First-principles data

## NaTl-type CdLi (Fd-3m, #227)
r²SCAN results
compression modulus: 40 GPa

## ZnCaSrP2 (Cmc21, #36)
r²SCAN results
compression modulus: 55 GPa